Simulation summary

With GGA-PBE, we obtain for MgP2O6 [No. 15] a volume per atom of 11.8 Å3/atom.
Calculations on a 2D sheet of Sc2Se2Te with GGA-PBE (remark: doubtful) yield a calculated direct gap Eg,dir of 1.393 eV.
Calculations on Eu2MgO3 [No. 71] with MACE-MPA-0 (machine-learned potential) yield a lowest zone-center optical phonon frequency (negative if imaginary) of -168.6 1/cm.
With GGA-PBEsol, we obtain for In2Ga3P5 [No. 160] (external pressure of 4 GPa) a volume per atom of 21.1 Å3/atom.
Calculations on MgSc2S4 [Fd-3m] (started as I-42d) with DFT-LDA yield a ΔHf of -1.95 eV per atom.
Calculations on theta-Al2O3 (-2% [001] uniaxial strain) with GGA-PBE yield a CBM effective mass of 0.37 mₑ.
With GGA-PBEsol, we obtain for Al4AsSb3 [No. 8] (under biaxial strain of -0.75% in the (010) plane) a volume per atom of 27.3 Å3/atom.
Calculations on BaSrAl8 [Cmmm] with MACE-MPA-0 (machine-learned potential) yield a lowest zone-center optical phonon frequency (negative if imaginary) of 69.59 1/cm.
Calculations on WSn2S6 [No. 164] with rVV10 yield a volume per atom of 21.9 Å3/atom.
With GGA-PBE, we obtain for ZnFeNiO4 [No. 74] an a-axis lattice constant of 5.804 Å, a cell parameter along the b axis of 5.826 Å, a c of 8.362 Å, a density of 5.730 g cm⁻³ and a mean distance to the closest neighbouring atom of 1.924 Å.
Calculations on AlB2N3 [No. 42] (external pressure of 0.5 GPa) with GGA-PBE (remark: doubtful) yield a reciprocal of the direction-averaged inverse hole effective mass of 1.018 mₑ.
With GGA-PBE, we obtain for ScVC2 [R-3m] (remark: without LO-TO splitting) an ω_max(Γ) of 689 1/cm.
Calculations on NiFe [No. 123] (sheared by +4.5% between the [001] and [110] axes) with PET-OMat-S (machine-learned potential) yield an E(ε) − E(0) of 5.721 meV/atom and a tangential stress of 3.640 GPa.
With DFT-LDA, we obtain for MgCdTe2 [P3m1] (+3% uniaxial strain along [11-20]) an E(ε) − E(0) of 3.201 meV/atom and a uniaxial stress σ (positive in tension) of 1.057 GPa.
Calculations on CoAg2Cu [No. 40] (+2% [010] uniaxial strain) with GGA-PBE yield a calculated Eg of 0.00 eV.
Calculations on AgMnSnO4 [No. 26] with PBE+U yield an a-axis lattice constant of 3.068 Å, a cell parameter along the b axis of 5.980 Å and a c of 10.09 Å.